Calculations on a surface Hf atom (bonded to 4 O, and to O of the adsorbate; 0.7 Å below the adsorbate-free surface's top heavy atom) beside intact adsorbed AlMe2(OiPr) on clean m-HfO$_2$(001) (coverage 0.95 per nm²) with r²SCAN on r²SCAN+rVV10 geometries (remark: the surface is metastable, as it has a lower form; at best metastable, as a reacted form is lower; a bond of the surface opens) yield a Bader effective charge of hafnium in the ground state of 2.56 e and a final-state Bader charge of Hf, including the core-hole charge of 2.70 e.